r²SCAN+rVV10 run on Sn2CdBeP4(114) slab (I-4) (remark: may be polar) finished: surface formation energy = 0.97 J/m^2
DFT-r2SCAN run on RuLuGe(102) slab (Pnma) finished: surface formation energy = 1.59 J/m^2
DFT-r2SCAN run on half-Heusler MgLiP(111) slab (remark: may be polar) finished: surface formation energy = 0.82 J/m^2
DFT-r2SCAN run on Be2Ge2As3P(210) slab (C2) finished: surface formation energy = 1.02 J/m^2
DFT-r2SCAN run on BeNa3H5(112) slab (I4/mcm) (remark: perhaps lowered by a distortion) finished: surface formation energy = 0.35 J/m^2
DFT-r2SCAN run on ZnSnB2O6(0001) slab (R-3) (remark: may be polar) finished: surface formation energy = 2.23 J/m^2
DFT-r2SCAN run on SrN2(110) slab (I4/mmm) finished: surface formation energy = 0.45 J/m^2
DFT-r2SCAN run on Ag2SiS3 (P21/c), (10-1) surface (remark: perhaps lowered by a distortion) finished: surface formation energy = 0.30 J/m^2